DFT results

compound; space group; theory; r2SCAN gap without the coupling [eV]; observed
triclinic Li3VO4·8H2O; P1, No. 1; r2SCAN; 4.51; -
Ga2Se5; C2/m; r2SCAN; 1.42; -
monoclinic AcCrO4Cl; C2/m, No. 12; r2SCAN; 2.16; -
LiScNiGe; F-43m; r2SCAN; 0.75; -
rhombohedral K3B6O10Br; R3m, No. 160; r2SCAN; 5.93; -
Li2AgBiCl6; R3; r2SCAN; 3.41; -
orthorhombic C10H12Br6N4O; Fdd2, No. 43; r2SCAN; 3.70; -
hexagonal TlICl2; P63/mmc, No. 194; r2SCAN; 2.29; -
orthorhombic Ca2AcNbN4; Pmn21, No. 31; r2SCAN; 2.44; -
orthorhombic Li2Tl3Br5; Immm, No. 71; r2SCAN; 2.99; -
alpha-As2Te3; C2/m, No. 12; r2SCAN; 0.54; band gap = 1.0 eV (298 K)
orthorhombic AuSO4; Pbca, No. 61; r2SCAN; 2.15; -
Cs4RbBr5; I4/mmm; r2SCAN; 4.96; -
ThSnTe3; P21/m; r2SCAN; 0.87; -
monoclinic Cs3Rb2NpS6; C2/m, No. 12; r2SCAN; 0.63; -
monoclinic Ba2Hf3Se8; C2/m, No. 12; r2SCAN; 1.63; -
rhombohedral Rb2InGaF6; R-3, No. 148; r2SCAN; 3.89; -
monoclinic Sr4TeSe3; P2/c, No. 13; r2SCAN; 2.40; -
cubic Cs2CdSnI6; Fm-3m, No. 225; r2SCAN; 0.79; -
monoclinic C6H4N2O; P21/c, No. 14; r2SCAN; 2.64; -
α-K2Hg3Sn2S8; -; r2SCAN; 1.59; band gap = 2.4 eV (α, orthorhombic)
monoclinic C6H4BrNO3; P21/c, No. 14; r2SCAN; 1.68; -
tetragonal Ac3O4I; P4/mmm, No. 123; r2SCAN; 3.23; -
monoclinic C12H8Ag2FeN8; C2/c, No. 15; r2SCAN; 1.79; -